Simulation summary

α-Al₂O₃, C_O-N_O pair, charge +2, spin 1/2, about C1 symmetry, nucleus: Al with 5 O at 1.82 to 2.01 Å and 1 N at 2.25 Å, 3.17 Å from the atom with the most spin / PBEsol on HSE06 geometries (remark: the isotropic part lacks core polarization) / ²⁷Al isotropic hyperfine coupling constant: 20.4 MHz / ²⁷Al anisotropic hyperfine constant b (A∥ = a + 2b): 2.64 MHz